Computed values

r2SCAN+rVV10 predicts that monoclinic CrPS$_{3}$ (C2/m) has a shear elastic modulus of 15 GPa and an E of 39 GPa. r²SCAN predicts that hexagonal Li-Ca-Sn compound LiCaSn (P$\bar{6}$m2) has a shear elastic modulus of 28 GPa and an E of 67 GPa.